With TASK, we obtain for the N-decorated V_O near the interface between amorphous HfO2 and monolayer WS2 (a-HfO2 side of interface 1, d = 1.1 Å) (remark: one site in one model; one charge is only metastable; the same calculation in HSE06 missed its lab check) an E_t − E_V (+1/0, ML WS2) of 1.83 eV.